First-principles data

Q: What does r2SCAN on r2SCAN+rVV10 geometries give for a surface Si atom (bonded to 3 Si, and to C of the adsorbate; 1.0 Å below the adsorbate-free surface's top heavy atom) beside intact adsorbed aniline on adsorbate-free Si(111) (2×2) surface with adatoms and rest atoms (adsorption density 0.65 nm⁻²) (remark: the real surface's full reconstruction is left out)?
A: The net Bader charge of the silicon atom in the ground state is 0.75 e and the final-state Bader charge of Si, including the core-hole charge is -0.92 e.

Task: estimate the r2SCAN on r2SCAN+rVV10 geometries result for a surface Si atom (bonded to Si and 2 Ge, and to O of the adsorbate; 0.6 Å below the adsorbate-free surface's top heavy atom) beside intact adsorbed O2 on buckled-dimer Si0.5Ge0.5(100)p(2×2) surface without adsorbates (adsorption density 0.82 nm⁻²) (remark: one random arrangement of the alloy; at best metastable, as a reacted form is lower).
Answer: net Bader charge of the silicon atom in the ground state 0.91 e and final-state Bader charge of Si, including the core-hole charge 0.10 e

Task: estimate the r2SCAN on r2SCAN+rVV10 geometries result for a Si atom (in C3H10NSi; bonded to N and 3 C) of reacted SiMe3(NHSiMe3) (split into C3H10NSi (on Hf) and C3H9Si (on O)) on bare monoclinic HfO2(001) (coverage 0.95 per nm²) (remark: the surface is metastable, as it has a lower form; other products may be lower).
Answer: net Bader charge of the silicon atom in the ground state 2.85 e, final-state Bader charge of Si, including the core-hole charge 2.09 e and change in adsorbate Bader electron population from the ground state to the core-hole state (overestimates electron transfer) 0.16

Task: estimate the r2SCAN on r2SCAN+rVV10 geometries result for a Si atom (in H2ISi; bonded to 2 H and I, and to O of the surface) of reacted SiH2I2 (split into H2ISi (on O) and I (on La)) on hydroxylated hexagonal La2O3(0001) (10.0 OH/nm²) (adsorption density 0.83 nm⁻²) (remark: one of several forms of this termination; the surface is metastable, as it has a lower form; other products may be lower; a little less sure, as it converged slowly).
Answer: final-state Bader charge of Si, including the core-hole charge 1.91 e and change in adsorbate Bader electron population from the ground state to the core-hole state (overestimates electron transfer) 0.31

Q: What does r2SCAN give for Si_W substitutional defect in amorphous W39Si23N38 (sample mean, one value per site) (remark: a learned potential made the glass)?
A: The net atomic charge of Si from Bader analysis is 0.83 e, the V_Bader(Si) is 11.8 Å³, the magnetic moment on Si is 0 μ_B and the minimum interatomic distance to Si is 1.81 Å.

Task: estimate the r2SCAN on r2SCAN+rVV10 geometries result for a Si atom (bonded to 3 O and C, and to N of the surface) of intact adsorbed Si(nPr)(OMe)3 on pristine TiN(100) (adsorption density 0.56 nm⁻²).
Answer: net Bader charge of the silicon atom in the ground state 3.05 e

Q: What does r2SCAN on r2SCAN+rVV10 geometries give for a Si atom (bonded to H and 3 N) of intact adsorbed SiH(NMe2)3 on hydroxylated monoclinic ZrO2(-111) surface (4.5 bridging OH/nm²) (adsorption density 0.75 nm⁻²) (remark: a bond of the surface opens)?
A: The net Bader charge of the silicon atom in the ground state is 2.95 e, the final-state Bader charge of Si, including the core-hole charge is 2.65 e and the change in adsorbate Bader electron population from the ground state to the core-hole state (overestimates electron transfer) is 0.14.

Task: estimate the r2SCAN result for a Si atom (bonded to 4 O at 1.57 to 1.67 Å; 3.0 Å from the defect's centre; 4.5 Å into the amorphous SiO2 from the electrode's outer plane) at Mg on Si's site (3.2 Å into the amorphous SiO2 from the electrode's outer plane) in a stack of sandwich of non-crystalline SiO2 between molybdenum (110) slabs enriched in oxygen by 1.8 atoms per nm² (remark: one small model of the interface; the stack has a lower, rebuilt form; includes a wider rearrangement of the stack).
Answer: ground-state net Bader charge on the silicon atom 3.35 e and increase in electron population on the core-hole atom from states within about 1 eV of the Fermi energy 0.00

Task: estimate the r2SCAN on r2SCAN+rVV10 geometries result for a Si atom (bonded to 3 H, and to O of the surface) of intact adsorbed SiH3Cl on clean α-Al2O3(0001) (adsorption density 0.73 nm⁻²) (remark: partly dissociated, with a bond stretched by over 18%; at best metastable, as a reacted form is lower; a bond of the surface opens).
Answer: net Bader charge of the silicon atom in the ground state 2.75 e, final-state Bader charge of Si, including the core-hole charge 2.12 e and change in adsorbate Bader electron population from the ground state to the core-hole state (overestimates electron transfer) 0.32

Task: estimate the r2SCAN result for the silicon-magnesium pair (SiIn–MgIn) in InP (charge 0, atom: Si with 4 P at 2.27 to 2.30 Å, part of the defect).
Answer: net Bader charge on Si in the ground state 1.84 e

Task: estimate the r2SCAN result for the oxygen-chlorine pair (O_i–Cl_C) in 4H-SiC (4H polytype, charge -1, on the C site with 4 Si at 1.89 Å, atom: Si with 3 C at 1.86 Å, 1 Cl at 2.31 Å and 2 Si at 2.45 to 2.46 Å, 2.3 Å from the defect).
Answer: net Bader charge on Si in the ground state 2.05 e and Δq_Bader(Si) relative to the pristine bulk -0.68 e

Q: What does r2SCAN give for Si migration by the vacancy mechanism in Mo3Al (space group Pm-3n) (starting from Si on Mo's site and a vacancy of Mo, whose lowest pair has Si moved to Al's site)?
A: The net atomic charge of Si from Bader analysis, lowest-energy state is -0.83 e, the μ(Si) in the lowest-energy state is 0 μ_B, the relaxation volume Ω_rel of the lowest-energy state is -5.8 Å³, the closest Si-Al contact in the lowest-energy structure is 2.69 Å and the closest Si-Mo contact in the lowest-energy structure is 2.71 Å.

Q: What does r2SCAN on r2SCAN+rVV10 geometries give for a surface Si atom (bonded to O and 2 C, and to O of the adsorbate; 1.9 Å below the adsorbate-free surface's top heavy atom) beside reacted benzaldehyde (turned into C8H9O (with CH3 from the slab, on Si)) on amorphous SiO2 terminated with 2.1 OSiMe3 and 2.1 OH per nm² (adsorption density 0.69 nm⁻²) (remark: one small patch, and a learned potential made the glass; the surface is metastable, as it has a lower form; other products may be lower)?
A: The net Bader charge of the silicon atom in the ground state is 2.99 e and the final-state Bader charge of Si, including the core-hole charge is 2.60 e.

Task: estimate the r2SCAN on r2SCAN+rVV10 geometries result for a Si atom (in Cl5Si2; bonded to 3 Cl and Si) of the adsorbed product of the step S-H* + Si2Cl6 → S-Si(SiCl3)Cl2* + HCl (SiCl3 = trichlorosilyl) on zinc-blende ZnS(110), with one H2S for each top Zn, a third of them split into SH and H (coverage 0.82 per nm²) (remark: the surface is metastable, as it has a lower form; the product may have lower forms).
Answer: net Bader charge of the silicon atom in the ground state 1.99 e, final-state Bader charge of Si, including the core-hole charge 1.35 e and change in adsorbate Bader electron population from the ground state to the core-hole state (overestimates electron transfer) 0.18

Task: estimate the r2SCAN result for a vacancy of O next to interstitial H in HfSiO4 (space group I41/amd) (charge -3, atom: Si with 1 H at 1.75 Å, 3 O at 1.76 to 1.79 Å and 1 Hf at 2.52 Å, 1.2 Å from the defect).
Answer: net Bader charge on Si in the ground state 1.68 e and Δq_Bader(Si) relative to the pristine bulk -1.51 e

Task: estimate the r2SCAN result for phosphorus substituting for silicon (PSi) in zircon-type ZrSiO4 (charge -1, atom: Si with 4 O at 1.67 to 1.71 Å and 1 P at 2.32 Å, 2.3 Å from the defect).
Answer: net Bader charge on Si in the ground state 3.14 e and Δq_Bader(Si) relative to the pristine bulk -0.05 e

Task: estimate the r2SCAN on r2SCAN+rVV10 geometries result for a Si atom (bonded to 4 F, and to O of the surface) of intact adsorbed SiF4 on clean anatase TiO2(101) (adsorption density 0.86 nm⁻²) (remark: at best metastable, as a reacted form is lower).
Answer: net Bader charge of the silicon atom in the ground state 3.27 e, final-state Bader charge of Si, including the core-hole charge 3.54 e and change in adsorbate Bader electron population from the ground state to the core-hole state (overestimates electron transfer) 0.31

Task: estimate the r2SCAN on r2SCAN+rVV10 geometries result for a Si atom (in C6H18N3Si; bonded to 3 N, and to Ta of the surface) of reacted SiH(NMe2)3 (split into C6H18N3Si (on Ta) and H (on Ta)) on adsorbate-free Ta(110) (adsorption density 0.81 nm⁻²) (remark: other products may be lower).
Answer: net Bader charge of the silicon atom in the ground state 1.71 e, final-state Bader charge of Si, including the core-hole charge 1.37 e and change in adsorbate Bader electron population from the ground state to the core-hole state (overestimates electron transfer) 0.85